Al$_4$Sb$_2$O$_9$ (Pbam); r2SCAN; Pugh's ratio B/G 1.55; speed of sound (longitudinal) 7.04 km s⁻¹; transverse acoustic velocity 4.15 km s⁻¹; Debye velocity 4.60 km s⁻¹; characteristic Debye temperature Θ 603 K; amorphous limit of the lattice thermal conductivity 1.7 W m-1 K-1
YFe$_4$Ga$_8$ (I4/mmm); r2SCAN (remark: metallic, and in good metals electrons carry most of the heat); Pugh's ratio B/G 1.84; speed of sound (longitudinal) 4.96 km s⁻¹; transverse acoustic velocity 2.78 km s⁻¹; Debye velocity 3.10 km s⁻¹; characteristic Debye temperature Θ 375 K; amorphous limit of the lattice thermal conductivity 0.97 W m-1 K-1
Ta2VC2 (C2/m); r2SCAN (remark: metallic, and in good metals electrons carry most of the heat); Pugh's ratio B/G 1.72; speed of sound (longitudinal) 6.16 km s⁻¹; transverse acoustic velocity 3.53 km s⁻¹; Debye velocity 3.92 km s⁻¹; characteristic Debye temperature Θ 509 K; amorphous limit of the lattice thermal conductivity 1.4 W m-1 K-1
Ba$_2$Ge$_5$Si$_3$O$_{18}$ (P$\bar{6}$); r2SCAN; Pugh's ratio B/G 2.06; speed of sound (longitudinal) 6.83 km s⁻¹; transverse acoustic velocity 3.71 km s⁻¹; Debye velocity 4.14 km s⁻¹; characteristic Debye temperature Θ 517 K; amorphous limit of the lattice thermal conductivity 1.4 W m-1 K-1
Zr$_3$NiRh$_2$Ga$_3$ (P$\bar{6}$2m); r2SCAN (remark: metallic, and in good metals electrons carry most of the heat); Pugh's ratio B/G 2.54; speed of sound (longitudinal) 5.39 km s⁻¹; transverse acoustic velocity 2.74 km s⁻¹; Debye velocity 3.07 km s⁻¹; characteristic Debye temperature Θ 359 K; amorphous limit of the lattice thermal conductivity 0.93 W m-1 K-1
ScIrSi$_2$ (Pnma); r2SCAN (remark: metallic, and in good metals electrons carry most of the heat); Pugh's ratio B/G 1.57; speed of sound (longitudinal) 6.09 km s⁻¹; transverse acoustic velocity 3.57 km s⁻¹; Debye velocity 3.96 km s⁻¹; characteristic Debye temperature Θ 476 K; amorphous limit of the lattice thermal conductivity 1.2 W m-1 K-1
Ba$_2$AgGa (P2$_1$/m); r2SCAN (remark: metallic, and in good metals electrons carry most of the heat); Pugh's ratio B/G 2.68; speed of sound (longitudinal) 2.67 km s⁻¹; transverse acoustic velocity 1.33 km s⁻¹; Debye velocity 1.50 km s⁻¹; characteristic Debye temperature Θ 135 K; amorphous limit of the lattice thermal conductivity 0.27 W m-1 K-1
Ti$_4$SbPN$_2$ (P$\bar{6}$m2); r2SCAN (remark: metallic, and in good metals electrons carry most of the heat); Pugh's ratio B/G 2.52; speed of sound (longitudinal) 6.83 km s⁻¹; transverse acoustic velocity 3.48 km s⁻¹; Debye velocity 3.90 km s⁻¹; characteristic Debye temperature Θ 490 K; amorphous limit of the lattice thermal conductivity 1.4 W m-1 K-1
La3Ni2Si2 (Immm); r2SCAN (remark: metallic, and in good metals electrons carry most of the heat); Pugh's ratio B/G 2.87; speed of sound (longitudinal) 4.09 km s⁻¹; transverse acoustic velocity 1.99 km s⁻¹; Debye velocity 2.24 km s⁻¹; characteristic Debye temperature Θ 234 K; amorphous limit of the lattice thermal conductivity 0.55 W m-1 K-1
GaSnO(BO$_3$) (Pnma); r2SCAN; Pugh's ratio B/G 1.64; speed of sound (longitudinal) 5.59 km s⁻¹; transverse acoustic velocity 3.24 km s⁻¹; Debye velocity 3.60 km s⁻¹; characteristic Debye temperature Θ 467 K; amorphous limit of the lattice thermal conductivity 1.3 W m-1 K-1
Ho$_6$Zn$_{23}$ (Fm$\bar{3}$m); r2SCAN (remark: metallic, and in good metals electrons carry most of the heat); Pugh's ratio B/G 1.77; speed of sound (longitudinal) 4.25 km s⁻¹; transverse acoustic velocity 2.42 km s⁻¹; Debye velocity 2.69 km s⁻¹; characteristic Debye temperature Θ 312 K; amorphous limit of the lattice thermal conductivity 0.77 W m-1 K-1
HfVFe4 (F-43m); r2SCAN (remark: metallic, and in good metals electrons carry most of the heat); Pugh's ratio B/G 1.87; speed of sound (longitudinal) 5.28 km s⁻¹; transverse acoustic velocity 2.95 km s⁻¹; Debye velocity 3.28 km s⁻¹; characteristic Debye temperature Θ 409 K; amorphous limit of the lattice thermal conductivity 1.1 W m-1 K-1
HfZrTiNi$_3$PdAs$_4$ (Pm); r2SCAN (remark: metallic, and in good metals electrons carry most of the heat); Pugh's ratio B/G 2.06; speed of sound (longitudinal) 5.28 km s⁻¹; transverse acoustic velocity 2.86 km s⁻¹; Debye velocity 3.19 km s⁻¹; characteristic Debye temperature Θ 378 K; amorphous limit of the lattice thermal conductivity 0.97 W m-1 K-1
Ca2Ge7O16 (P-4b2); r2SCAN; Pugh's ratio B/G 3.51; speed of sound (longitudinal) 6.06 km s⁻¹; transverse acoustic velocity 2.75 km s⁻¹; Debye velocity 3.11 km s⁻¹; characteristic Debye temperature Θ 404 K; amorphous limit of the lattice thermal conductivity 1.2 W m-1 K-1
ZrTaSb (I4/mmm); r2SCAN (remark: metallic, and in good metals electrons carry most of the heat); Pugh's ratio B/G 2.96; speed of sound (longitudinal) 4.44 km s⁻¹; transverse acoustic velocity 2.14 km s⁻¹; Debye velocity 2.41 km s⁻¹; characteristic Debye temperature Θ 260 K; amorphous limit of the lattice thermal conductivity 0.64 W m-1 K-1
La$_4$Rh (I4$_1$/amd); r2SCAN (remark: metallic, and in good metals electrons carry most of the heat); Pugh's ratio B/G 2.12; speed of sound (longitudinal) 2.97 km s⁻¹; transverse acoustic velocity 1.60 km s⁻¹; Debye velocity 1.79 km s⁻¹; characteristic Debye temperature Θ 163 K; amorphous limit of the lattice thermal conductivity 0.32 W m-1 K-1
NiMoF6 (R-3); r2SCAN+U; Pugh's ratio B/G 1.09; speed of sound (longitudinal) 3.97 km s⁻¹; transverse acoustic velocity 2.55 km s⁻¹; Debye velocity 2.80 km s⁻¹; characteristic Debye temperature Θ 356 K; amorphous limit of the lattice thermal conductivity 0.92 W m-1 K-1
Ti$_3$CuGa$_3$ (C2/m); r2SCAN (remark: metallic, and in good metals electrons carry most of the heat); Pugh's ratio B/G 1.95; speed of sound (longitudinal) 5.73 km s⁻¹; transverse acoustic velocity 3.16 km s⁻¹; Debye velocity 3.52 km s⁻¹; characteristic Debye temperature Θ 422 K; amorphous limit of the lattice thermal conductivity 1.1 W m-1 K-1
BaSr$_2$F$_8$ (Immm); r2SCAN (remark: metallic, and in good metals electrons carry most of the heat); Pugh's ratio B/G 2.46; speed of sound (longitudinal) 4.56 km s⁻¹; transverse acoustic velocity 2.34 km s⁻¹; Debye velocity 2.62 km s⁻¹; characteristic Debye temperature Θ 318 K; amorphous limit of the lattice thermal conductivity 0.85 W m-1 K-1
La$_2$Pd$_3$AlSi$_4$ (P$\bar{4}$m2); r2SCAN (remark: metallic, and in good metals electrons carry most of the heat); Pugh's ratio B/G 2.23; speed of sound (longitudinal) 5.40 km s⁻¹; transverse acoustic velocity 2.86 km s⁻¹; Debye velocity 3.20 km s⁻¹; characteristic Debye temperature Θ 360 K; amorphous limit of the lattice thermal conductivity 0.88 W m-1 K-1
Ge(TeO$_3$)$_2$ (P2$_1$/c); r2SCAN; Pugh's ratio B/G 1.52; speed of sound (longitudinal) 3.77 km s⁻¹; transverse acoustic velocity 2.23 km s⁻¹; Debye velocity 2.47 km s⁻¹; characteristic Debye temperature Θ 296 K; amorphous limit of the lattice thermal conductivity 0.74 W m-1 K-1
MgNiAl3 (P21/m); r2SCAN (remark: metallic, and in good metals electrons carry most of the heat); Pugh's ratio B/G 1.90; speed of sound (longitudinal) 6.65 km s⁻¹; transverse acoustic velocity 3.70 km s⁻¹; Debye velocity 4.12 km s⁻¹; characteristic Debye temperature Θ 485 K; amorphous limit of the lattice thermal conductivity 1.2 W m-1 K-1
MgScGaS$_4$ (Pnma); r2SCAN; Pugh's ratio B/G 1.94; speed of sound (longitudinal) 5.98 km s⁻¹; transverse acoustic velocity 3.31 km s⁻¹; Debye velocity 3.69 km s⁻¹; characteristic Debye temperature Θ 399 K; amorphous limit of the lattice thermal conductivity 0.93 W m-1 K-1
Mn$_2$NbS$_6$ (C2/m); r2SCAN+rVV10 (remark: metallic, and in good metals electrons carry most of the heat); Pugh's ratio B/G 2.01; speed of sound (longitudinal) 4.14 km s⁻¹; transverse acoustic velocity 2.27 km s⁻¹; Debye velocity 2.53 km s⁻¹; characteristic Debye temperature Θ 282 K; amorphous limit of the lattice thermal conductivity 0.68 W m-1 K-1